RbAcSe2 (space group R-3m) / HSE06 / computed bandgap: 3.3 eV